Calculated properties

Compound; Symmetry; Functional; Cell volume per atom [Å^3/atom]
GaNaTe2; P-4m2, no. 115; DFT-PBEsol; 33.8